Computed values

According to r2SCAN meta-GGA, CuAg<sub>4</sub>F<sub>6</sub> (P4/mnc, #128) has a formation energy of -1.30 eV per atom.

According to r2SCAN meta-GGA, Zr<sub>2</sub>UScN<sub>4</sub> (P2/m, #10) has a formation energy of -1.91 eV per atom.

At the r²SCAN+rVV10 level, Cu<sub>3</sub>La<sub>4</sub>Sb<sub>8</sub> (P-4m2, #115) shows a formation energy of -0.88 eV per atom.

At the r2SCAN meta-GGA level, Cu<sub>2</sub>C<sub>3</sub>N<sub>3</sub>H<sub>3</sub>I<sub>2</sub> (Cmc2<sub>1</sub>, #36) shows a formation energy of -0.03 eV per atom.

At the r2SCAN meta-GGA level, FeCoPt2 (Cmmm) shows a formation energy of -0.26 eV per atom.

At the r²SCAN+rVV10 level, Sb<sub>2</sub>O<sub>2</sub>S (P2<sub>1</sub>/m, #11) shows a formation energy of -0.96 eV per atom.

At the r2SCAN meta-GGA level, Na3GaCr2Se6 (C2/m) shows a formation energy of -1.03 eV per atom.

According to r2SCAN meta-GGA, Mg7Zr (P-6m2) has a formation energy of 0.06 eV per atom.

According to r²SCAN+rVV10, La<sub>2</sub>SrTe<sub>3</sub> (Immm, #71) has a formation energy of -1.88 eV per atom.

At the r²SCAN+rVV10 level, Pa<sub>2</sub>LiK<sub>3</sub>S<sub>6</sub> (C2/m, #12) shows a formation energy of -1.78 eV per atom.

At the r2SCAN meta-GGA level, Ti3CO (C2/c) shows a formation energy of -1.57 eV per atom.

According to r²SCAN+rVV10, ReTlLiCl<sub>6</sub> (P-31c, #163) has a formation energy of -1.26 eV per atom.